When orthorhombic WMnIr$_2$ (Pmma) is calculated with r²SCAN, the spin polarisation of the current, negative for the minority spin is 0.00 %, the lowest plasma frequency of any direction is 2.32 eV, the highest plasma frequency of any direction is 4.35 eV, the resistivity times mean free path is 13.7 10⁻¹⁶ Ω m², the resistivity times mean free path, along the best axis is 9.4 10⁻¹⁶ Ω m² and the resistivity times mean free path, along the worst axis is 26.9 10⁻¹⁶ Ω m².
We ran r²SCAN on orthorhombic WRu$_2$Os (Cmcm) and found that its spin polarisation of the current, negative for the minority spin is 0.00 %, its lowest plasma frequency of any direction is 4.86 eV, its highest plasma frequency of any direction is 7.01 eV, its resistivity times mean free path is 7.3 10⁻¹⁶ Ω m², its resistivity times mean free path, along the best axis is 4.7 10⁻¹⁶ Ω m² and its resistivity times mean free path, along the worst axis is 10.2 10⁻¹⁶ Ω m².
When D03 Cu$_3$Al is calculated with r²SCAN, the spin polarisation of the current, negative for the minority spin is 0.00 %, the lowest plasma frequency of any direction is 9.25 eV, the highest plasma frequency of any direction is 9.25 eV, the resistivity times mean free path is 7.2 10⁻¹⁶ Ω m², the resistivity times mean free path, along the best axis is 7.2 10⁻¹⁶ Ω m² and the resistivity times mean free path, along the worst axis is 7.2 10⁻¹⁶ Ω m².
We ran r²SCAN on WRu2Ir (Pmm2) and found that its spin polarisation of the current, negative for the minority spin is 0.00 %, its lowest plasma frequency of any direction is 5.57 eV, its highest plasma frequency of any direction is 7.31 eV, its resistivity times mean free path is 7.8 10⁻¹⁶ Ω m², its resistivity times mean free path, along the best axis is 5.6 10⁻¹⁶ Ω m² and its resistivity times mean free path, along the worst axis is 10.3 10⁻¹⁶ Ω m².
When orthorhombic Re$_3$Ni$_2$Ir (Pmma) is calculated with r²SCAN, the spin polarisation of the current, negative for the minority spin is 0.00 %, the lowest plasma frequency of any direction is 2.90 eV, the highest plasma frequency of any direction is 4.22 eV, the resistivity times mean free path is 12.9 10⁻¹⁶ Ω m², the resistivity times mean free path, along the best axis is 9.8 10⁻¹⁶ Ω m² and the resistivity times mean free path, along the worst axis is 17.0 10⁻¹⁶ Ω m².
We ran r²SCAN on AcAl2 (I41/amd) and found that its spin polarisation of the current, negative for the minority spin is 0.00 %, its lowest plasma frequency of any direction is 3.63 eV, its highest plasma frequency of any direction is 3.65 eV, its resistivity times mean free path is 18.2 10⁻¹⁶ Ω m², its resistivity times mean free path, along the best axis is 18.0 10⁻¹⁶ Ω m² and its resistivity times mean free path, along the worst axis is 18.3 10⁻¹⁶ Ω m².
When orthorhombic TaOsIr$_2$ (Cmcm) is calculated with r²SCAN, the spin polarisation of the current, negative for the minority spin is 0.00 %, the lowest plasma frequency of any direction is 4.17 eV, the highest plasma frequency of any direction is 4.74 eV, the resistivity times mean free path is 11.0 10⁻¹⁶ Ω m², the resistivity times mean free path, along the best axis is 9.5 10⁻¹⁶ Ω m² and the resistivity times mean free path, along the worst axis is 12.5 10⁻¹⁶ Ω m².
We ran r²SCAN on orthorhombic ThIr (Cmcm) and found that its spin polarisation of the current, negative for the minority spin is 0.00 %, its lowest plasma frequency of any direction is 4.86 eV, its highest plasma frequency of any direction is 6.12 eV, its resistivity times mean free path is 11.5 10⁻¹⁶ Ω m², its resistivity times mean free path, along the best axis is 9.5 10⁻¹⁶ Ω m² and its resistivity times mean free path, along the worst axis is 14.8 10⁻¹⁶ Ω m².
When LaNi2Ir3 (Amm2) is calculated with r²SCAN, the spin polarisation of the current, negative for the minority spin is 0.00 %, the lowest plasma frequency of any direction is 3.53 eV, the highest plasma frequency of any direction is 3.91 eV, the resistivity times mean free path is 11.7 10⁻¹⁶ Ω m², the resistivity times mean free path, along the best axis is 11.2 10⁻¹⁶ Ω m² and the resistivity times mean free path, along the worst axis is 12.7 10⁻¹⁶ Ω m².
We ran r²SCAN on rhombohedral Co$_4$AlGe$_3$ (R3) and found that its spin polarisation of the current, negative for the minority spin is 100 %, its lowest plasma frequency of any direction is 2.60 eV, its highest plasma frequency of any direction is 2.87 eV, its resistivity times mean free path is 31.0 10⁻¹⁶ Ω m², its resistivity times mean free path, along the best axis is 25.8 10⁻¹⁶ Ω m² and its resistivity times mean free path, along the worst axis is 34.4 10⁻¹⁶ Ω m².
We ran r²SCAN on TaNi (Pmma) and found that its spin polarisation of the current, negative for the minority spin is 11 %, its lowest plasma frequency of any direction is 4.23 eV, its highest plasma frequency of any direction is 7.11 eV, its resistivity times mean free path is 8.5 10⁻¹⁶ Ω m², its resistivity times mean free path, along the best axis is 5.4 10⁻¹⁶ Ω m² and its resistivity times mean free path, along the worst axis is 12.8 10⁻¹⁶ Ω m².
We ran r²SCAN on tetragonal ThRu$_2$Si$_2$ (I4/mmm) and found that its spin polarisation of the current, negative for the minority spin is 0.00 %, its lowest plasma frequency of any direction is 3.59 eV, its highest plasma frequency of any direction is 5.93 eV, its resistivity times mean free path is 14.3 10⁻¹⁶ Ω m², its resistivity times mean free path, along the best axis is 9.0 10⁻¹⁶ Ω m² and its resistivity times mean free path, along the worst axis is 20.2 10⁻¹⁶ Ω m².
We ran r²SCAN on orthorhombic Ta$_2$IrAl$_3$ (Cmcm) and found that its spin polarisation of the current, negative for the minority spin is 0.00 %, its lowest plasma frequency of any direction is 1.92 eV, its highest plasma frequency of any direction is 2.34 eV, its resistivity times mean free path is 32.3 10⁻¹⁶ Ω m², its resistivity times mean free path, along the best axis is 26.3 10⁻¹⁶ Ω m² and its resistivity times mean free path, along the worst axis is 39.1 10⁻¹⁶ Ω m².
We ran r²SCAN on orthorhombic ScPtAl (Imma) and found that its spin polarisation of the current, negative for the minority spin is 0.00 %, its lowest plasma frequency of any direction is 3.61 eV, its highest plasma frequency of any direction is 4.91 eV, its resistivity times mean free path is 13.0 10⁻¹⁶ Ω m², its resistivity times mean free path, along the best axis is 11.1 10⁻¹⁶ Ω m² and its resistivity times mean free path, along the worst axis is 18.2 10⁻¹⁶ Ω m².
When orthorhombic CoGa$_2$Al (Cmcm) is calculated with r²SCAN, the spin polarisation of the current, negative for the minority spin is 0.00 %, the lowest plasma frequency of any direction is 3.49 eV, the highest plasma frequency of any direction is 3.70 eV, the resistivity times mean free path is 21.1 10⁻¹⁶ Ω m², the resistivity times mean free path, along the best axis is 20.5 10⁻¹⁶ Ω m² and the resistivity times mean free path, along the worst axis is 21.9 10⁻¹⁶ Ω m².
When W$_2$Co$_3$Si Laves phase is calculated with r²SCAN, the spin polarisation of the current, negative for the minority spin is 17 %, the lowest plasma frequency of any direction is 2.66 eV, the highest plasma frequency of any direction is 3.32 eV, the resistivity times mean free path is 14.0 10⁻¹⁶ Ω m², the resistivity times mean free path, along the best axis is 11.4 10⁻¹⁶ Ω m² and the resistivity times mean free path, along the worst axis is 15.9 10⁻¹⁶ Ω m².
We ran r²SCAN on hexagonal HfNi$_4$Cu (P6$_3$mc) and found that its spin polarisation of the current, negative for the minority spin is -30 %, its lowest plasma frequency of any direction is 2.09 eV, its highest plasma frequency of any direction is 2.49 eV, its resistivity times mean free path is 18.0 10⁻¹⁶ Ω m², its resistivity times mean free path, along the best axis is 17.6 10⁻¹⁶ Ω m² and its resistivity times mean free path, along the worst axis is 19.0 10⁻¹⁶ Ω m².
When PrRu2Si2 (Fddd) is calculated with r²SCAN, the spin polarisation of the current, negative for the minority spin is 0.00 %, the lowest plasma frequency of any direction is 2.65 eV, the highest plasma frequency of any direction is 3.98 eV, the resistivity times mean free path is 18.9 10⁻¹⁶ Ω m², the resistivity times mean free path, along the best axis is 13.3 10⁻¹⁶ Ω m² and the resistivity times mean free path, along the worst axis is 26.2 10⁻¹⁶ Ω m².
We ran r²SCAN on trigonal TiFeOs$_2$Al$_2$ (P$\bar{3}$m1) and found that its spin polarisation of the current, negative for the minority spin is 0.00 %, its lowest plasma frequency of any direction is 1.78 eV, its highest plasma frequency of any direction is 1.81 eV, its resistivity times mean free path is 38.4 10⁻¹⁶ Ω m², its resistivity times mean free path, along the best axis is 37.6 10⁻¹⁶ Ω m² and its resistivity times mean free path, along the worst axis is 40.1 10⁻¹⁶ Ω m².
When orthorhombic LuNi (Cmcm) is calculated with r²SCAN, the spin polarisation of the current, negative for the minority spin is 0.00 %, the lowest plasma frequency of any direction is 3.59 eV, the highest plasma frequency of any direction is 5.53 eV, the resistivity times mean free path is 11.7 10⁻¹⁶ Ω m², the resistivity times mean free path, along the best axis is 8.4 10⁻¹⁶ Ω m² and the resistivity times mean free path, along the worst axis is 20.2 10⁻¹⁶ Ω m².
We ran r²SCAN on cubic Ni$_7$Si (Fm$\bar{3}$m) and found that its spin polarisation of the current, negative for the minority spin is 21 %, its lowest plasma frequency of any direction is 4.07 eV, its highest plasma frequency of any direction is 4.07 eV, its resistivity times mean free path is 9.9 10⁻¹⁶ Ω m², its resistivity times mean free path, along the best axis is 9.9 10⁻¹⁶ Ω m² and its resistivity times mean free path, along the worst axis is 9.9 10⁻¹⁶ Ω m².
We ran r²SCAN on orthorhombic TaFeCo (Imma) and found that its spin polarisation of the current, negative for the minority spin is 37 %, its lowest plasma frequency of any direction is 3.55 eV, its highest plasma frequency of any direction is 3.79 eV, its resistivity times mean free path is 9.7 10⁻¹⁶ Ω m², its resistivity times mean free path, along the best axis is 9.3 10⁻¹⁶ Ω m² and its resistivity times mean free path, along the worst axis is 10.3 10⁻¹⁶ Ω m².
When orthorhombic MoAlSi (Fdd2) is calculated with r²SCAN, the spin polarisation of the current, negative for the minority spin is 0.00 %, the lowest plasma frequency of any direction is 1.67 eV, the highest plasma frequency of any direction is 2.45 eV, the resistivity times mean free path is 31.5 10⁻¹⁶ Ω m², the resistivity times mean free path, along the best axis is 24.1 10⁻¹⁶ Ω m² and the resistivity times mean free path, along the worst axis is 48.9 10⁻¹⁶ Ω m².
When HfNi3 (I4/mmm) is calculated with r²SCAN, the spin polarisation of the current, negative for the minority spin is 0.00 %, the lowest plasma frequency of any direction is 1.45 eV, the highest plasma frequency of any direction is 3.81 eV, the resistivity times mean free path is 21.9 10⁻¹⁶ Ω m², the resistivity times mean free path, along the best axis is 15.9 10⁻¹⁶ Ω m² and the resistivity times mean free path, along the worst axis is 87.6 10⁻¹⁶ Ω m².